Simulation summary

When a (100) thin film of TiAu (about 14 Å thick, with Cu for the outermost Au) is calculated with SOGGA, the density of states N(E) averaged over approximately EF ± 0.2 eV is 1.119 states/eV per atom, the spin polarization near the Fermi level is 12.04 % and the largest local magnetic moment (spin contribution) is 0.985 μB.

When a (110)-oriented surface of BiAlTe3 (space group P2_1/m) (11.1 Å film) is calculated with r2SCAN, the E_surf is 0.20 J/m^2.

We ran r2SCAN on FeCoNi5Pt (space group Immm) and found that its Poisson's ratio (Hill) is 0.291, its polycrystalline P-wave velocity is 5.716 km/s, its speed of sound (shear waves, polycrystal) is 3.106 km/s and its θD from the mean sound velocity is 456.7 K.

When a neutral vacancy on the palladium sublattice (8-fold site) in Pd7InSb2 (space group I4/mmm) (30-atom cell) is calculated with MVS, the density of states N(E) averaged over approximately EF ± 0.4 eV is 0.363 states/eV per atom.

We ran LDA on Pb3SeTe2 (space group Immm) and found that its calculated smallest valence-to-conduction band gap at the same k-point is 0.465 eV.

We ran r2SCAN on substitutional zinc on the gallium site in Fe4Ir2GaGe (space group P-4m2) (1 in 4) and found that its density of states N(E) averaged over approximately EF ± 0.4 eV is 0.548 states/eV per atom, its spin polarization near the Fermi level is -34.90 %, its total magnetic moment per cell is 45.08 μB and its largest local magnetic moment (spin contribution) is 3.043 μB.

When the (10-10) surface of AlSiO3 (space group P-31m) (8.2 Å film) is calculated with r2SCAN, the conduction band minimum below the vacuum level is 1.75 eV.

We ran optB88-vdW on CdSn2As2 (space group R-3m) and found that its calculated band gap is 0.00 eV.

We ran HSE06 on a neutral Ge interstitial in Ba5Ge2Bi (space group I4/mcm) (32-atom cell, from the pure elements) (remark: doubtful: it includes the strain energy of another functional's geometry) and found that its energy of formation is 0.26 eV.

We ran HSE06 on Cl substituting for S in MgCdSSe (space group Pmc21) (1 in 8) and found that its calculated maximum bandgap in the neighbourhood of the Fermi energy is 2.672 eV and its calculated E_gap (HOMO-LUMO) is 0.000 eV.

When a (0001)-oriented surface of Mn3Fe2Co2 (space group R-3m) (13.9 Å film) is calculated with PBEsol, the E_surf is 2.60 J/m^2.

When a neutral vacancy on the selenium sublattice in NaCrSe2 (space group P-3m1) (36-atom cell, from the pure elements) is calculated with PET-OMat-S (machine-learned potential), the energy of formation is 2.59 eV.

When Hg substituting for Cu in Cu2Ga2STe3 (space group C2) (1 in 8) is calculated with PET-OMat-S+D3(BJ) (machine-learned potential), the substitutional energy is 0.72 eV.

When a (10-10)-oriented surface of Mg4NiAu2 (space group R-3m) (6.4 Å film) is calculated with r2SCAN, the density of states N(E) averaged over approximately EF ± 0.2 eV is 0.432 states/eV per atom.

When a neutral native chlorine interstitial in K2TlSbCl6 (space group R3) (30-atom cell) is calculated with LDA, the calculated maximum bandgap in the neighbourhood of the Fermi energy is 2.382 eV and the calculated E_gap (HOMO-LUMO) is 0.000 eV.

We ran r2SCAN on a neutral Cu interstitial in SnSi7 (space group P21/m) (32-atom cell, Si-rich) and found that its energy of formation is 1.50 eV.